DFT results

Q: What does RPBE give for C diffusion along the coherent interface of Ir(111) with Ru(0001) (1:1 coincidence cell, rotation angle 0°, Ru strained by 0.5% and 0.5%) (remark: the same calculation in r2SCAN missed its lab check; an idealized interface)?
A: The E_m of interstitial C along [-101] is 1.26 eV and the E_m of interstitial C along [1-21] is 1.26 eV.

Task: estimate the r²SCAN result for C diffusion along the Σ17 (530)[001] symmetric tilt grain boundary in bcc Mo (remark: this method missed its lab check).
Answer: E_m of interstitial C along [001] 1.90 eV and E_m of interstitial C along [3-50] 1.90 eV